As measured, unstrained Ti (P63/mmc) has a band gap of 0 eV (a metal, no gap). When alpha-titanium (P6₃/mmc) (+1.8% shear strain between [0001] and [11-20]) is calculated with r2SCAN, the calculated band gap is 0.00 eV.
We ran HISS+SOC on PbGe₅Si₂ (Pmm2) (remark: doubtful) and found that its calculated band gap is 0.74 eV.
When chalcopyrite beryllium silicon nitride is calculated with HSE06, the calculated band gap is 4.89 eV.
Experiment gives ZrO2 (phase not stated) a band gap of 5.8 eV (indirect). We ran r²SCAN+D3(BJ) on ZrO₂ (zirconium dioxide) (R3̄m) and found that its calculated band gap is 4.51 eV.